{"formula": "Cu2O(100) slab with 5.6 bridge-bonded OH per nm² (native Cu oxide model)", "case": "bis(cyclopentadienyl)cobalt adsorbed, simulation cell cross-section 1.43 nm²", "xc": "transition-state theory on optB88-vdW//r2SCAN+rVV10", "remark": "not checked against measurements", "Arrhenius activation energy of molecular desorption at 250 °C [eV]": 0.70, "log10(k_des/s⁻¹) for molecular desorption at 150 °C": 8.5, "log10(k_des/s⁻¹) for molecular desorption at 250 °C": 10.1, "log10(k_des/s⁻¹) for molecular desorption at 350 °C": 11.2, "log10(k_des/s⁻¹) for molecular desorption at 450 °C": 11.9}
{"formula": "silicon–thallium neutral-atom pair in isolation", "case": "most stable electronic state found, E = 0 for the dissociated atoms", "xc": "scalar-relativistic MP2", "remark": "not checked against measurements", "V(r = 0.5 Å) [eV]": 1657.4, "V(r = 0.6 Å) [eV]": 933.4, "V(r = 0.7 Å) [eV]": 563.4, "V(r = 0.8 Å) [eV]": 350.4, "V(r = 0.9 Å) [eV]": 218.6}
{"formula": "the aqueous cleavage of the Ga-N bond of Ga(OH)2(H2O)-NHGa(OH)2(H2O) (a cluster model of GaN) by oxalic acid", "case": "3 further explicit waters, etchant at 1 mol/L, a path on which the metal first binds the new group", "xc": "ωB97M-V/SMD//B3LYP-D4", "remark": "this method missed its lab check; no saddle was found, so a constrained structure stands in for it; includes the metal's uptake of water; the metal may hold too few waters; forms with a further bridge, which can be much lower, were left out", "Gibbs energy ΔG of the Ga–N bond-breaking transition state TS3 at 25 °C referenced to infinitely separated reactants [kJ/mol]": -3.3}
{"formula": "Cl⁻ production by DEA to gas-phase GeCl2(NH2)2 with GeCl(NH2)2 as the neutral fragment", "xc": "CCSD(T)//ωB97X-D3(BJ)", "remark": "not checked against measurements", "0 K thermochemical limit for the reaction [eV]": 0.63}
{"formula": "OH-terminated amorphous HfO2 (6.7 OH nm⁻²)", "case": "reaction [C4H9S]* + Ru(EtCp)2 → EtCp* + [C4H9S]Ru(EtCp) (Ru(EtCp)2 = bis(ethylcyclopentadienyl)ruthenium) at a full inhibitor layer of butanethiol (bound by BuSH + OH* → C4H9S* + H2O; 3.3 per nm²), less one molecule per cell,, simulation cell cross-section 1.19 nm²", "xc": "optB88-vdW//r2SCAN+rVV10", "remark": "not checked against measurements; a lower path may exist; from a constrained structure, not a true saddle; one patch of a glass that a learned potential made; the constraint may raise the top; the true top may be higher", "transition-state energy referenced to the reactants at infinite separation [eV]": 2.58, "activation barrier from the adsorbed state [eV]": 3.92}
{"formula": "ZrSiO4", "sg": "I41/amd", "case": "Sn_Zr defect", "xc": "DD-RSH-CAM", "(-2/0) level relative to the valence band maximum [eV]": 5.87, "(-2/0) level's depth below the conduction band minimum [eV]": 2.11}
{"formula": "vacant N site near the boundary between SiO2 and GaN(1-100)", "case": "1.8 Å into the GaN from interface 2, at a site bonded to 4 Ga, Fermi level at the VBM of GaN, against N2 molecules", "xc": "r2SCAN meta-GGA", "remark": "one site in one model; not converged with the cell's size; not checked against measurements", "formation energy (q = -2) [eV]": 10.15}
{"formula": "intermediate in the aqueous cleavage of the Si-C bond of SiF3-CH3 (a cluster model of a low-k organosilicate) by HF with H3O⁺", "case": "3 further explicit waters, etchant at 1 mol/L, its parts already together, associative path; at this point: adduct", "xc": "B3LYP-D4/C-PCM", "internuclear distance of the scissile Si–C bond to the leaving group [Å]": 1.850}
{"formula": "the reaction AlH(CH3)F* → Al(CH3)F* + H* on Al-terminated γ-TiAl(110)", "xc": "harmonic transition-state theory on optB88-vdW//rev-vdW-DF2", "remark": "the same calculation in rev-vdW-DF2 missed its lab check on barriers", "log10 k_fwd (s⁻¹) at 200 °C": 12.6, "log10 k_fwd (s⁻¹) at 300 °C": 12.7, "log10 k_fwd (s⁻¹) at 400 °C": 12.7, "log10 of the backward rate constant in site⁻¹ s⁻¹ at 300 °C and unit coverages": 8.6, "log10 of the reaction probability per incident gas molecule at 300 °C": 0.0}
{"formula": "amorphous In-Ga-Zn oxide (In:Ga:Zn = 1:2:1)", "case": "Zn atom (bonded to 4 O; 3.40 Å from the defect) at an O vacancy (charge 0; the missing O was bonded to 1 In, 1 Ga and 1 Zn; nearest metals Ga at 1.6 Å, Zn at 1.8 Å, In at 2.0 Å, Zn at 3.4 Å and Ga at 3.5 Å)", "xc": "LAK on r2SCAN geometries", "remark": "such values missed their lab check; a learned potential made the glass", "⁶⁷Zn NMR quadrupolar coupling parameter C_Q [MHz]": 16.5}
{"formula": "amorphous Si3N4, surface groups: 4.3 NH2/nm² + 4.3 NH/nm²", "case": "reaction NH2* + benzotriazole → C6H4N3* + NH3, simulation cell cross-section 1.16 nm²", "xc": "HSE06-D3(BJ)//r2SCAN+rVV10", "remark": "not checked against measurements; its edge-sharing tetrahedra may be unusually reactive; one patch of a glass that a learned potential made; the slab has a lower form", "reaction energy from the separated reactants to the adsorbed products [eV]": -0.76, "reaction energy including product desorption, relative to the separated reactants [eV]": -0.23, "desorption energy of the gaseous by-product [eV]": 0.54}
{"formula": "second transition state in the aqueous cleavage of the Ti-N bond of Ti(OH)3-NHTi(OH)3 (a cluster model of the oxidised surface of a nitride of Ti) by acetic acid", "case": "3 further explicit waters, etchant at 1 mol/L, a path on which the metal first binds the new group; at this point: Ti-N breaks", "xc": "ωB97M-V/SMD//B3LYP-D4", "bond order (Wiberg) of the Ti–N linkage to the departing fragment": 0.04, "partial charge on the central Ti from IAO population analysis [e]": 1.50, "IAO charge on the leaving N [e]": -0.90}
{"formula": "clean wurtzite ZnO(10-10) surface", "case": "ligand transfer O* + TiF4 → O-TiF3* + F*, which hands F to a top Zn atom (originally bonded to 3 O), 1.34 nm^2 surface supercell", "xc": "r2SCAN+rVV10", "remark": "not checked against measurements; a higher saddle may lie on the way; the ligand ends on another atom; the saddle may be that of another motion", "activation energy from the adsorbed state [eV]": 0.91, "energy of the TS referenced to the separated reactants [eV]": -1.57, "transition-state energy relative to the final state, ETS − EFS [eV]": 0.85}
{"formula": "Hf(NH3)Cl2 on Hf/N-terminated HfN(100)", "xc": "rev-vdW-DF2", "remark": "the program warned about an electronic state", "minimum adsorbate–surface Hf–N distance [Å]": 2.15, "shortest Hf(adsorbate)–Hf(surface) bond length [Å]": 3.15, "minimum adsorbate–surface Cl–Hf distance [Å]": 2.63, "r(Hf–Cl) within the adsorbate [Å]": 2.50, "r(Hf–N) within the adsorbate [Å]": 2.39, "largest N-H bond length inside the adsorbate [Å]": 1.03}
{"formula": "GaN(0001), with OH on three in four of the top Ga atoms and H2O on the rest", "case": "etch step *Ga + *OH + HF(g) + H2O(g) → *Ga-F + H2O(g) + H2O(g) (HF turning OH into H2O, with H2O as the proton's relay), 1.05 nm² cell", "xc": "ωB97M-V//r2SCAN+rVV10", "remark": "not checked against measurements; a barrierless path may exist; a lower path may exist; the polar slab has an unscreened field; the surface is metastable, as it has a lower form", "energy of the TS referenced to the separated reactants [eV]": -0.65, "energy barrier of the back reaction from an intermediate [eV]": 0.53}
{"formula": "aqueous cleavage of the Hf-O bond of Hf(OH)3-OZr(OH)3 (a cluster model of doped or mixed HfO2) by water", "case": "hydrolyzed in pure water, 3 more waters included explicitly", "xc": "PBE0-D3(BJ)/SMD//B3LYP-D4", "remark": "this method missed its lab check; the metal has fewer neighbors than in many solids, so may react far more easily than its film; the metal may hold too few waters; ωB97M-V's barriers on metals are below measured ones; forms with a further bridge, which can be much lower, were left out", "largest free energy barrier at 25 °C measured from the reactants or any preceding minimum [kJ/mol]": 49.1, "base-10 logarithm of the per-bond Eyring rate (s⁻¹) in neat water at 25 °C": 4.2}